DFT results

1. Pt2S3 [R-3m, #166], neutral V_S (site 1 of 3), supercell size: 30 atoms: HSE06+D3(BJ) density of states within about 0.4 eV of the Fermi level 0.210 states/eV per atom
2. BaPtP2 [P2/m]: r²SCAN density of states within about 0.4 eV of the Fermi level 0.105 states/eV per atom